DFT results

formula & case & functional & remark & standard ΔG at 25 °C [kJ/mol] \\
\hline
the aqueous conversion of [In(NH3)(OH)(H2O)4]²⁺ (octahedral, singlet) to [In(NH3)(OH)(H2O)5]²⁺ (pentagonal bipyramidal, singlet) & balanced by liquid water & ωB97M-V/SMD//B3LYP-D4 with 12 explicit outer waters and a learned potential's vibrations & not checked against measurements; unsure by about 10 kJ/mol & 28.0 \\
aqueous conversion of [WO2(HPO4)(H2PO4)(OH)(H2O)]²⁻ (distorted octahedral, singlet, ligand bound by 2 phosphoryl O, protonated at phosphoryl O ×3) to [WO2(H2PO4)(PO4)(H2O)]²⁻ (octahedral, singlet, ligand bound by 3 phosphoryl O, protonated at phosphoryl O ×2) & balanced by liquid water; ligand, in any protonation state: phosphate & ωB97M-V/SMD//B3LYP-D4 with no outer waters & not checked against measurements & 16.1 \\
aqueous conversion of [YF4(H2O)3]⁻ (capped trigonal prismatic, singlet) to [YF4(H2O)2]⁻ (octahedral, singlet) & water gained or lost referenced to the liquid & ωB97M-V/SMD//B3LYP-D4 with 12 explicit outer waters and a learned potential's vibrations & not checked against measurements; unsure by about 10 kJ/mol & 20.0 \\
aqueous conversion of [Zn(C4H4O6)(H2O)5] (octahedral, singlet, ligand bound by 1 carboxyl O, protonated at alcohol O ×2) to [Zn(C4H4O6)(H2O)4] (octahedral, singlet, ligand bound by 2 carboxyl O, protonated at alcohol O ×2) & balanced by liquid water; ligand, in any protonation state: L-tartrate & r2SCAN-D4/SMD//B3LYP-D4 with no outer waters & not checked against measurements & 4.3 \\
aqueous conversion of [TaO(C2H4NO2)(OH)2(H2O)] (distorted octahedral, singlet, ligand bound by 1 amine N and 1 carboxyl O) to [Ta(C2H4NO2)(OH)4] (octahedral, singlet, ligand bound by 1 amine N and 1 carboxyl O) & balanced by liquid water; ligand, in any protonation state: glycinate & ωB97M-V/SMD//B3LYP-D4 with no outer waters & not checked against measurements & -7.8 \\
the aqueous conversion of [ZrF3(H2O)5]⁺ (distorted square antiprismatic, singlet) to [ZrF3(H2O)3]⁺ (octahedral, singlet) & balanced by liquid water & LC-ωPBE-D3(BJ)/SMD//B3LYP-D4 with no outer waters & not checked against measurements & -23.7 \\
the aqueous conversion of [Ni(NO3)2(H2O)4] (octahedral, triplet, ligand bound by 2 O) to [Ni(NO3)2(H2O)3] (octahedral, triplet, ligand bound by 3 O) & balanced by liquid water; ligand, in any protonation state: nitrate & PBE0-D3(BJ)/SMD//B3LYP-D4 with no outer waters & not checked against measurements & 2.7 \\
aqueous conversion of [W(OH)4(H2O)2] (distorted octahedral, triplet) to [W(OH)4(H2O)] (trigonal bipyramidal, triplet) & water gained or lost referenced to the liquid & ωB97M-V/SMD//B3LYP-D4 with no outer waters & not checked against measurements & 7.5 \\
the aqueous conversion of [WO2(C2H4O2)2(OH)2] (octahedral, singlet, ligand bound by 2 carboxyl O, protonated at carboxyl O ×2) to [WO(C2H3O2)(C2H4O2)(OH)3] (octahedral, singlet, ligand bound by 2 carboxyl O, protonated at carboxyl O) & balanced by liquid water; ligand, in any protonation state: acetate & ωB97M-V/SMD//B3LYP-D4 with 12 explicit outer waters and a learned potential's vibrations & not checked against measurements; unsure by about 10 kJ/mol & 26.0 \\
aqueous conversion of [Fe(C6H4O2)(H2O)4]⁺ (octahedral, sextet, ligand bound by 2 phenolic O) to [Fe(C6H4O2)(H2O)3]⁺ (trigonal bipyramidal, sextet, ligand bound by 2 phenolic O) & balanced by liquid water; ligand, in any protonation state: catecholate & r2SCAN-D4/SMD//B3LYP-D4 with no outer waters & not checked against measurements; a ligand is largely a radical, so the oxidation state is only formal & 31.7 \\
aqueous conversion of [Mn(NH3)3(H2O)3]²⁺ (octahedral, sextet) to [Mn(NH3)3(H2O)2]²⁺ (trigonal bipyramidal, sextet) & water gained or lost referenced to the liquid & ωB97M-V/SMD//B3LYP-D4 with no outer waters & not checked against measurements & 11.7 \\
aqueous conversion of [Ru(C7H4O3)(H2O)4]⁺ (octahedral, doublet, ligand bound by 1 carboxyl O and 1 phenolic O) to [Ru(C7H5O3)(OH)(H2O)4]⁺ (octahedral, doublet, ligand bound by 1 carboxyl O, protonated at phenolic O) & balanced by liquid water; ligand, in any protonation state: salicylate & ωB97M-V/SMD//B3LYP-D4 with 12 explicit outer waters and a learned potential's vibrations & not checked against measurements; unsure by about 10 kJ/mol & 2.0 \\
aqueous conversion of [Ru(C2H5O7P2)(OH)(H2O)3]⁻ (octahedral, doublet, ligand bound by 2 phosphoryl O, protonated at alcohol O and phosphoryl O) to [Ru(C2H4O7P2)(H2O)4]⁻ (octahedral, doublet, ligand bound by 2 phosphoryl O, protonated at alcohol O) & balanced by liquid water; ligand, in any protonation state: 1-hydroxyethane-1,1-diphosphonate & PBE0-D3(BJ)/SMD//B3LYP-D4 with no outer waters & not checked against measurements & 10.5 \\
aqueous conversion of [NbO(C4H4O6)(OH)2]⁻ (distorted octahedral, singlet, ligand bound by 1 alcohol OH and 2 carboxyl O, protonated at alcohol O and coordinated alcohol O) to [NbO(C4H4O6)(OH)2]⁻ (octahedral, singlet, ligand bound by 1 alcohol O and 2 carboxyl O, protonated at alcohol O and carboxyl O) & ligand, in any protonation state: L-tartrate & PBE0-D3(BJ)/SMD//B3LYP-D4 with no outer waters & not checked against measurements & -2.3 \\
aqueous conversion of [Ni(NO2)(H2O)4]⁺ (distorted octahedral, triplet, ligand bound by 2 O) to [Ni(NO2)(H2O)5]⁺ (octahedral, triplet, ligand bound by 1 N) & balanced by liquid water; ligand, in any protonation state: nitrite & PBE0-D3(BJ)/SMD//B3LYP-D4 with no outer waters & not checked against measurements & -3.8 \\
aqueous conversion of [MoO2(C6H5O3)(OH)(H2O)] (distorted octahedral, singlet, ligand bound by 1 carbonyl O and 1 phenolic O) to [MoO2(C6H5O3)(OH)] (trigonal bipyramidal, singlet, ligand bound by 1 carbonyl O and 1 phenolic O) & balanced by liquid water; ligand, in any protonation state: maltolate & ωB97M-V/SMD//B3LYP-D4 with no outer waters & not checked against measurements & 3.6 \\
the aqueous conversion of [Ce(HO2)(H2O)7]³⁺ (distorted capped square antiprismatic, singlet, ligand bound by 1 O and 1 OH, protonated at coordinated O) to [Ce(HO2)(H2O)6]³⁺ (square antiprismatic, singlet, ligand bound by 1 O and 1 OH, protonated at coordinated O) & balanced by liquid water; ligand, in any protonation state: peroxide & LC-ωPBE-D3(BJ)/SMD//B3LYP-D4 with no outer waters & not checked against measurements & 0.9 \\
aqueous conversion of [TiO(NO3)(OH)(H2O)3] (distorted octahedral, singlet, ligand bound by 1 O) to [TiO(NO3)(OH)(H2O)2] (octahedral, singlet, ligand bound by 2 O) & balanced by liquid water; ligand, in any protonation state: nitrate & LC-ωPBE-D3(BJ)/SMD//B3LYP-D4 with no outer waters & not checked against measurements & -6.2 \\
aqueous conversion of [Hf(C3H2O4)(OH)4]²⁻ (octahedral, singlet, ligand bound by 2 carboxyl O) to [Hf(C3H2O4)(OH)4(H2O)]²⁻ (octahedral, singlet, ligand bound by 1 carboxyl O) & balanced by liquid water; ligand, in any protonation state: malonate & PBE0-D3(BJ)/SMD//B3LYP-D4 with no outer waters & not checked against measurements & 32.6 \\
the aqueous conversion of [Zn(C6H5O7)(H2O)3]⁻ (octahedral, singlet, ligand bound by 1 alcohol OH and 2 carboxyl O, protonated at coordinated alcohol O) to [Zn(C6H5O7)(H2O)4]⁻ (octahedral, singlet, ligand bound by 1 alcohol OH and 1 carboxyl O, protonated at coordinated alcohol O) & balanced by liquid water; ligand, in any protonation state: citrate & r2SCAN-D4/SMD//B3LYP-D4 with no outer waters & not checked against measurements & 17.0 \\
aqueous conversion of [In(C2H7NO)2(H2O)2]³⁺ (distorted octahedral, singlet, ligand bound by 2 alcohol OH and 2 amine N, protonated at coordinated alcohol O ×2) to [In(C2H7NO)2(H2O)4]³⁺ (pentagonal bipyramidal, singlet, ligand bound by 1 alcohol OH and 2 amine N, protonated at alcohol O and coordinated alcohol O) & balanced by liquid water; ligand, in any protonation state: ethanolamine & ωB97M-V/SMD//B3LYP-D4 with no outer waters & not checked against measurements & 24.6 \\
aqueous conversion of [In(HO2)2(H2O)4]⁺ (octahedral, singlet, ligand bound by 2 O, protonated at O ×2) to [In(HO2)(H2O2)(OH)(H2O)3]⁺ (octahedral, singlet, ligand bound by 1 O and 1 OH, protonated at O ×2 and coordinated O) & balanced by liquid water; ligand, in any protonation state: peroxide & ωB97M-V/SMD//B3LYP-D4 with 12 explicit outer waters and a learned potential's vibrations & not checked against measurements; unsure by about 10 kJ/mol; a structure keeps a stray imaginary mode & 10.0 \\
aqueous conversion of [Al(C4H4O4)(H2O)5]⁺ (octahedral, singlet, ligand bound by 1 carboxyl O) to [Al(C4H5O4)(OH)(H2O)4]⁺ (octahedral, singlet, ligand bound by 1 carboxyl O, protonated at carboxyl O) & balanced by liquid water; ligand, in any protonation state: succinate & r2SCAN-D4/SMD//B3LYP-D4 with no outer waters & not checked against measurements & 7.3 \\
the aqueous conversion of [Ru(NH3)(OH)4(H2O)] (octahedral, triplet) to [Ru(NH3)(OH)4] (trigonal bipyramidal, singlet) & balanced by liquid water & LC-ωPBE-D3(BJ)/SMD//B3LYP-D4 with no outer waters & not checked against measurements & 1.5 \\